Computed values

| Crystal | Symmetry | Theory | Result | expt. |
|---|---|---|---|---|
| In3CdMg4 | P4/mmm, #123 | r2SCAN | L* value 94; a* (CIELAB colour) -1; b* value 2; metric chroma C*ab 3 | - |
| YMgPd4Al2 | R-3m | r2SCAN | energy width ΔE of the hyperbolic window 0.00 eV; absorptive part ε2 of the interband dielectric function averaged from 800 to 2500 nm 30 | - |
| MgAgAs | Pnma | r2SCAN | optical absorption per unit volume of a small spherical particle in water between 400 and 700 nm 7.2 μm²/μm³; optical absorption per unit volume of a small spherical particle in water between 700 and 1350 nm 1.5 μm²/μm³ | - |
| Mo2Cr3B2 | C2/m | r2SCAN | average volume per atom 11 Å³/atom | - |
| GaBiCaO4 | Cmcm, #63 | r2SCAN with spin–orbit coupling | spin splitting ΔEVB 0.00 meV; linear spin-splitting coefficient for holes 0.00 eV Å; spin-splitting energy ΔE (CB) 0.00 meV; conduction-band spin-splitting coefficient α 0.00 eV Å | - |
| Zr6FeRu5 | Immm | r2SCAN | bulk modulus K 182 GPa | - |
| AlNi4Li5O10 | P1, #1 | r2SCAN+U shifted to the HSE06 gap | computed absorption threshold measured from the band-gap energy 0.25 eV; threshold energy for direct absorption of 10 per micrometer 2.65 eV; direct contribution to the absorption coefficient at 589 nm 0.00 per μm; ideal PCE at 0.5 μm absorber thickness (direct transitions only) 11.4 % | - |
| Mo2CuYO8 | P1, #1 | r2SCAN | ΔEf -2.3 eV/atom | - |
| CrPTeS3 | C2/m, #12 | r2SCAN+rVV10 | Cr spin moment magnitude (with SOC) 2.73 μB | - |
| CaZrO3 | Cmcm | r2SCAN | bulk modulus K 147 GPa | CaZrO3 (Pnma): bulk modulus 154 GPa |
| AuKI6 | P-1, #2 | r2SCAN+rVV10 | distance to the convex hull 10 meV atom⁻¹; cohesion energy 2.13 eV/atom; mass per unit volume 5.10 g/cm³; formation energy E_f calculated with spin–orbit coupling (SOC) -0.444 eV/atom | - |
| AgCuCdSiS4 | I-4 | r2SCAN | DOS effective mass md* of the conduction band 0.22 m_e; effective density of states for electrons at T = 300 K 2.6e+18 per cm³; energy of the next conduction band above the lowest one 1.24 eV; valence-band hole effective mass 1.3 m_e; effective hole mass for density of states calculations 2.4 m_e; NV (300 K) 9.4e+19 per cm³ | - |